the Bethe-Salpeter equation (on r²SCAN's bands) gives AuCsS (No. 63) a S1 exciton binding energy (BSE) of 0.428 eV, an E(first non-dark singlet) − E(S1) of 0.000 meV and a singlet–triplet energy gap ΔEST of 18.2 meV.

r2SCAN predicts that ordered Sr0.5Ca0.5SiN2 (No. 82) has a formation energy per atom of -1.37 eV atom⁻¹.